* lithium chromium oxide [Fd-3m]: PBE+U calculated band gap 3.13 eV
* Ti2CO [P63/mmc]: DFT (r2SCAN) bulk modulus 241 GPa
* CeGdSc2O6 [P21/m]: r²SCAN+U (remark: the magnetic order is undecided) largest atomic moment 6.85 μB, magnetisation 0.00 T, lead of parallel spins over the best other order -1 meV per magnetic atom
* KFeO3 [P63/mmc]: r²SCAN+U net moment 0.00 μB/atom
* CaVO2(SO3) [P-1]: DFT (r2SCAN) largest atomic moment 0.88 μB, magnetisation 0.00 T, lead of parallel spins over the best other order -1811.9 meV per magnetic atom
* Be7C2N2 [Fd-3m]: DFT (r2SCAN) net moment 0.00 μB/atom
* ScMn6GaSn5 [P6mm]: DFT (r2SCAN) energy of formation -0.14 eV/atom
* K3Fe4S6 [Fmm2]: DFT (r2SCAN) density 3.00 g/cm³, energy above competing phases 40 meV/atom, cohesive energy 3.93 eV/atom